adsorbate-free Pt(111), one impact of a neutral 4 eV Xe atom, incident axis tilted 45° from the surface normal, two top-layer Pt atoms 1.84 and 1.91 Å off axis, slab T = 0 K by r2SCAN molecular dynamics (remark: one trajectory, not a mean) → maximum Xe penetration depth (measured from the highest target atom, negative above it) -2.02 Å, closest approach d_min of the incident particle to any Pt atom 2.38 Å, maximum recoil energy E_r,max of Pt slab atoms 0.37 eV